Computed values

The (10-11) surface plane of hafnium gallium carbide Hf10Ga6C (No. 162) (8.7 Å film) was studied in GGA-PBEsol, where its work function φ equals 3.63 eV.